First-principles data

At the r²SCAN+rVV10 level, Mo(C6H6)2 adsorbed on distorted cubic TaN(100), bare (lateral cell area: 1.54 nm²) (remark: a lower, reacted state exists; a structure isn't fully relaxed; the ideal slab's distortion is peculiar to this cell) shows a shortest distance from the molecule's C to the surface's Ta of 2.37 Å, an elongation of the molecule's most stretched Mo-C bond on adsorption of 8 % and a net Bader charge of the adsorbed molecule of -0.72 e.